Computed values

hydroxylated α-cristobalite SiO2(101) (single silanols, 4.9 OH/nm²), band of the O-H stretch of hydrogen-bonded OH bonded to Si (one mode per cell) at the reacting site before the step O-Hf(OMe)3* → O-HfH(OMe)2* + H2C=O (earlier: Hf(OMe)4 monomer binds at O-H and loses OMe as MeOH), 1.6 nm² cell / r²SCAN+rVV10 / mean length of the stretching bonds: 0.981 Å / Cartesian force constant between the bond's two atoms (along the bond): 40.6 eV/Å² / hydrogen-bond length from H to O: 1.81 Å